Calculated properties

Calculations on gaseous InMe2(NEtMe) (name: (ethylmethylamido)dimethylindium) with binary-encounter-Bethe (BEB) theory on G0W0 levels//ωB97X-D3(BJ) (remark: not checked against measurements) yield a total electron-impact ionization cross section at 50 eV of 22.0 Å², a total electron-impact ionization cross section at 70 eV of 23.2 Å², a total electron-impact ionization cross section at 100 eV of 22.5 Å², a total electron-impact ionization cross section at 200 eV of 17.9 Å², a total electron-impact ionization cross section at 500 eV of 10.6 Å² and a total electron-impact ionization cross section at 1000 eV of 6.46 Å².
Calculations on gaseous MoO(OMe)2 (name: dimethoxooxomolybdenum) with binary-encounter-Bethe (BEB) theory on G0W0 levels//ωB97X-D3(BJ) (remark: not checked against measurements; a ground state's spin is unsure) yield a total electron-impact ionization cross section at 50 eV of 15.3 Å², a total electron-impact ionization cross section at 70 eV of 16.5 Å², a total electron-impact ionization cross section at 100 eV of 16.4 Å², a total electron-impact ionization cross section at 200 eV of 13.5 Å², a total electron-impact ionization cross section at 500 eV of 8.19 Å² and a total electron-impact ionization cross section at 1000 eV of 5.03 Å².
Calculations on gaseous Y(NMe2)3 (name: tris(dimethylamido)yttrium) with binary-encounter-Bethe (BEB) theory on G0W0 levels//ωB97X-D3(BJ) (remark: not checked against measurements) yield a total electron-impact ionization cross section at 50 eV of 30.8 Å², a total electron-impact ionization cross section at 70 eV of 32.3 Å², a total electron-impact ionization cross section at 100 eV of 31.2 Å², a total electron-impact ionization cross section at 200 eV of 24.5 Å², a total electron-impact ionization cross section at 500 eV of 14.3 Å² and a total electron-impact ionization cross section at 1000 eV of 8.60 Å².
Calculations on gaseous Mn(O2CH) (name: (formato)manganese) with binary-encounter-Bethe (BEB) theory on G0W0 levels//ωB97X-D3(BJ) (remark: not checked against measurements) yield a total electron-impact ionization cross section at 50 eV of 8.05 Å², a total electron-impact ionization cross section at 70 eV of 8.75 Å², a total electron-impact ionization cross section at 100 eV of 8.87 Å², a total electron-impact ionization cross section at 200 eV of 7.63 Å², a total electron-impact ionization cross section at 500 eV of 4.86 Å² and a total electron-impact ionization cross section at 1000 eV of 3.06 Å².
Calculations on gaseous HfBr(NMe2) (name: bromo(dimethylamido)hafnium) with binary-encounter-Bethe (BEB) theory on G0W0 levels//ωB97X-D3(BJ) (remark: not checked against measurements; the spin-orbit correction may lower a closed shell slightly too much) yield a total electron-impact ionization cross section at 50 eV of 18.4 Å², a total electron-impact ionization cross section at 70 eV of 18.7 Å², a total electron-impact ionization cross section at 100 eV of 17.6 Å², a total electron-impact ionization cross section at 200 eV of 13.4 Å², a total electron-impact ionization cross section at 500 eV of 7.67 Å² and a total electron-impact ionization cross section at 1000 eV of 4.60 Å².
Calculations on gaseous Si(OMe)3 (name: trimethoxosilicon) with binary-encounter-Bethe (BEB) theory on G0W0 levels//ωB97X-D3(BJ) (remark: not checked against measurements) yield a total electron-impact ionization cross section at 50 eV of 15.9 Å², a total electron-impact ionization cross section at 70 eV of 17.2 Å², a total electron-impact ionization cross section at 100 eV of 17.0 Å², a total electron-impact ionization cross section at 200 eV of 13.9 Å², a total electron-impact ionization cross section at 500 eV of 8.33 Å² and a total electron-impact ionization cross section at 1000 eV of 5.09 Å².
Calculations on gaseous Rh(NH2)2 (name: diamidorhodium) with binary-encounter-Bethe (BEB) theory on G0W0 levels//ωB97X-D3(BJ) (remark: not checked against measurements) yield a total electron-impact ionization cross section at 50 eV of 12.7 Å², a total electron-impact ionization cross section at 70 eV of 13.3 Å², a total electron-impact ionization cross section at 100 eV of 13.0 Å², a total electron-impact ionization cross section at 200 eV of 10.6 Å², a total electron-impact ionization cross section at 500 eV of 6.32 Å² and a total electron-impact ionization cross section at 1000 eV of 3.86 Å².
Calculations on gaseous LaCp2H (name: bis(cyclopentadienyl)hydridolanthanum) with binary-encounter-Bethe (BEB) theory on G0W0 levels//ωB97X-D3(BJ) (remark: not checked against measurements) yield a total electron-impact ionization cross section at 50 eV of 30.3 Å², a total electron-impact ionization cross section at 70 eV of 31.3 Å², a total electron-impact ionization cross section at 100 eV of 29.9 Å², a total electron-impact ionization cross section at 200 eV of 23.1 Å², a total electron-impact ionization cross section at 500 eV of 13.3 Å² and a total electron-impact ionization cross section at 1000 eV of 8.01 Å².